ordered Ge0.125Si0.875 (Pmm2), uniaxial strain ε = +1% along [001]
functional: PBEsol
strain energy: 0.746 meV/atom
uniaxial normal stress (compression negative): 1.188 GPa

Zn2GeSiP4 (I-4), fixed Zn2GeSiAs4 cell
functional: PBEsol
calculated min. direct gap: 1.011 eV

ZrSeS (P2/m)
functional: r²SCAN+D3(BJ)
D_calc: 4.625 g/cm³
average distance from each atom to its closest neighbor: 2.605 Å
cell parameter a: 6.045 Å
unit-cell parameter b: 3.726 Å
c: 6.449 Å
conventional-cell β: 91.11 °

GaPSSe3 (P1), +1.5% equibiaxial strain in (001)
functional: r2SCAN
static dielectric constant: 8.6